{"compound": "Pca2_1 HfO2 (101) slab in vacuum (8 cation layers)", "system": "polar axis c, with 1 H2O taken up on each face and 1 × (H⁺ taken off on the positive face and H⁺ added on the negative face) per 36 Å² cell", "method": "r2SCAN+rVV10", "remark": "not checked against measurements", "tensile (+) or compressive (−) surface stress along the cell's 5.01 Å axis [N/m]": 0.54, "diagonal component of the surface stress tensor perpendicular to the 5.01 Å lattice vector (tension taken as positive) [N/m]": 5.06, "absolute off-diagonal component of the surface stress tensor, with one axis along the 5.01 Å cell edge [N/m]": 0.83}